DFT (r2SCAN) gives the substitutional Al-P pair (both on Ru sites) in hexagonal Ru (elemental ruthenium) in No. 194 (2.95 Å pair in a 96-site cell, parent sites 2.71 Å apart, 3 host atoms common to both first shells) a shortest P-Ru distance of 2.54 Å and a displacement of P off the lattice site of 0.20 Å.